First-principles data

Compound, Method, Result
"S substituting for Si in atomic layer 1 (site 1, coordinated by 2 Ti, 2 Ge and 1 Si) in sample 10 of an amorphous Ti0.50(Si,Ge)0.50 contact on Si0.5Ge0.5", HSE06 + SOC, segregation energy with respect to a bulk site -2.98 eV; electron SBH shift -0.0346 eV
O adsorbed on monolayer Tc on Re/Mo(110) under +6% strain, PET-MAD (a learned potential), E_ad of O at 1/4 ML coverage -4.84 eV; O adsorption energy (θ = 1/4 → 1/2 ML) -4.74 eV; incremental adsorption energy of O from 1/2 to 1 ML coverage -3.72 eV; ν_⊥(O) at 1/4 ML 390 cm⁻¹
(10-13) grain boundary in Ru with O at interstitial sites 1 and 3, "r2SCAN (our DFT code, on a learned potential's structure)", RA 0.8399 fΩ m²
"Sb for Si in plane 2 (site 4, with 3 Ti and 3 Si as neighbours) at a contact of amorphous Ti0.50Si0.50 on Si, sample 14", HSE06 + SOC, segregation energy with respect to a bulk site -0.704 eV; electron SBH shift -0.154 eV
molecule with the structural formula H2(H3SiO)Si-OSiH3, B3LYP-D4 (Psi4), Si–O BDE 5.604 eV; reaction energy with a CF radical -1.616 eV
"Ga migration along O-Al-O (Al substituting for Si⁴⁺) at a rough Si(001)/SiO2 interface (charge state -1, around site 19, Si-O-Si angles 142° and 132°)", "r2SCAN (VASP, relaxed)", E_form vs. the atom in crystalline Si and a host of equal charge 0.323 eV; migration barrier 0.368 eV
oxygen left on a one-atom-thick platinum overlayer on the (111) face of iridium by an exposure of 3 L to O2 at 350 K, kinetic Monte Carlo on r2SCAN (our DFT code), atomic oxygen coverage Θ 0.00 ML
"P_Si at the a-Ti0.33Si0.67/Si contact (plane 3, site 1, 4 Si neighbours, sample 4)", "r2SCAN (VASP, relaxed)", segregation energy with respect to a bulk site -0.601 eV; electron SBH shift -0.738 eV; dopant-induced volume change -3.43 Å³
oxygen on a monolayer of Re on Re on Ta(110) at -4.9% strain, PET-MAD (a learned potential), E_ad of O at 1/4 ML coverage -4.69 eV; O adsorption energy (θ = 1/4 → 1/2 ML) -4.48 eV; incremental adsorption energy of O from 1/2 to 1 ML coverage -3.80 eV; ν_⊥(O) at 1/4 ML 524 cm⁻¹
Σ17(410) molybdenum grain boundary, r2SCAN, E_GB 2.16 J m⁻²; excess volume 0.252 Å; RA 0.7936 fΩ m²
B hopping along O-Si³⁺-O in amorphous SiO2 with an oxygen vacancy (around 2: Si-O-Si 115° and 119°) at -3.0% strain, PET-MAD (a learned potential), reaction energy of the hop -0.874 eV; migration barrier 1.68 eV
oxygen on Y(0001), "r2SCAN (our DFT code, free layers: 2, k points: 12, layers: 4, vacuum ang: 18)", E_ad of O at 1/4 ML coverage -6.63 eV; O adsorption energy (θ = 1/4 → 1/2 ML) -6.59 eV; incremental adsorption energy of O from 1/2 to 1 ML coverage -6.58 eV; Δφ(θ = 1/4 ML) 0.12 eV
"Sn for Si in plane 4 (site 1, with 4 Si as neighbours) at a contact of amorphous Zr0.50Si0.50 on Si, sample 2", "r2SCAN (VASP, relaxed)", segregation energy with respect to a bulk site 0.11 eV; electron SBH shift -0.0189 eV; dopant-induced volume change 7.34 Å³
"a Σ3(111) grain boundary in Mo with O in hole 1, in a 2-fold cell", PET-MAD (a learned potential), ΔE_seg per defect -2.14 eV; excess volume 0.315 Å
"oxygen on a monolayer of Ru on Pt(111), after 24 L of O2 at 350 K", kinetic Monte Carlo on BEEF-vdW (VASP), atomic oxygen coverage Θ 0.70 ML
the reaction of HF and CH3OH with H2Si in an H-capped Si4O4 ring, "OrbMol (a learned potential, on PBE0 structures)", ΔE‡ -0.078 eV; E(products) − E(reactants) -0.405 eV
O on Al–Mo–Al(111) under -1% strain, "r2SCAN (our DFT code, four layers)", E_ad of O at 1/4 ML coverage -4.25 eV; O adsorption energy (θ = 1/4 → 1/2 ML) -4.54 eV; Δφ(θ = 1/4 ML) 0.083 eV; ν_⊥(O) at 1/4 ML 405 cm⁻¹
the insertion of SiH2 into H3Si-NH2, "OrbMol (a learned potential, on PBE0 structures)", complex binding energy 93.59 kJ/mol; energy of the insertion transition state relative to the free reactants -47.72 kJ/mol; energy change of the reaction -210.39 kJ/mol
"oxygen migrating by the Si²⁺–Si³⁺–O pathway in model B of the Si(001)–SiO2 boundary (entry 15, 2.32 Å Si–Si bond, 138° Si–O–Si angle)", "PET-MAD (a learned potential, repeats: 2x1x1)", reaction energy of the hop 6.91 eV; migration barrier 6.91 eV
a Σ7(123) grain boundary in Cu with its roomy atom taken out and its tight atom taken out, r2SCAN, ΔE_seg per defect -1.16 eV; E_GB 0.98 J m⁻²; excess volume 0.268 Å; RA 0.1559 fΩ m²
"Sb for Si in plane 5 (site 3, with 4 Si as neighbours) at a contact of amorphous Ni0.50Si0.50 on Si, sample 4", "r2SCAN (VASP, relaxed, k points: 6, spin orbit: False)", segregation energy with respect to a bulk site -0.48 eV; electron SBH shift -1.24 eV; dopant-induced volume change 7.77 Å³
"Si migration along the Si⁰-Si³⁺-O path at the Si(110)/SiO2 interface (model A, entry 8, Si-Si bond length 2.34 Å, Si-O-Si bond angle 134°)", "HSE06 (CP2K, on a learned potential's structure)", reaction energy of the hop -0.742 eV; migration barrier 1.43 eV
Σ9(114) W with Si_W at the tight GB site, PET-MAD (a learned potential), ΔE_seg per defect -1.99 eV; excess volume 0.735 Å
"Ga_Si at the a-Ti0.50Si0.50/Si contact (plane 3, site 1, 4 Si neighbours, sample 2)", "r2SCAN (VASP, relaxed)", segregation energy with respect to a bulk site -1.00 eV; electron SBH shift 0.230 eV; dopant-induced volume change -0.584 Å³
Se_Si defect coordinated to 2 Ti and 3 Si at site 1 in plane 1 of Si/a-Ti0.33Si0.67 junction sample 1, "r2SCAN (VASP, relaxed)", segregation energy with respect to a bulk site -1.20 eV; electron SBH shift -0.233 eV; dopant-induced volume change 4.65 Å³
S_Si impurity at film site 3 in wide sample 8 of the Si/a-Ti0.50Si0.50 interface (local coordination 6 Ti + 1 Si), "PET-MAD (a learned potential, unrelaxed)", segregation energy with respect to a bulk site -2.17 eV
Σ3(111) molybdenum grain boundary with carbon segregated to interstitial site 1, "r2SCAN (our DFT code, on a learned potential's structure, lead ang: 30, transmission mesh ang: 180)", RA 1.154 fΩ m²
"As_Si at the a-Co0.50Si0.50/Si contact (plane 4, site 2, 4 Si neighbours, sample 2)", "a tunnelling model on r2SCAN (VASP, relaxed)", log₁₀ of contact resistivity ρ_c in Ω-cm² -9.46
"oxygen on Ru(0001), after 1 L of O2 at 450 K", kinetic Monte Carlo on PET-MAD (a learned potential), atomic oxygen coverage Θ 0.26 ML
"In substituting for Si in atomic layer 1 (site 2, coordinated by 1 Ti, 3 Ge and 1 Si) in sample 3 of an amorphous Ti0.33(Si,Ge)0.67 contact on Si0.5Ge0.5", "r2SCAN (VASP, relaxed, force limit: 0.015, k points: 4, spin orbit: False)", segregation energy with respect to a bulk site -1.06 eV; electron SBH shift 0.332 eV; dopant-induced volume change 10.2 Å³
B_Si defect coordinated to 1 Zr and 4 Si at site 2 in plane 2 of Si/a-Zr0.50Si0.50 junction sample 2, HSE06 + SOC, segregation energy with respect to a bulk site -1.09 eV; electron SBH shift 0.543 eV
"Sn substituting for Si on the film side of the interface between Si and amorphous Ti0.50Si0.50 (sample 4, site 2, coordinated by 5 Ti and 2 Si)", "r2SCAN (VASP, relaxed, spin orbit: False)", segregation energy with respect to a bulk site -0.569 eV; electron SBH shift 0.0182 eV; dopant-induced volume change 9.17 Å³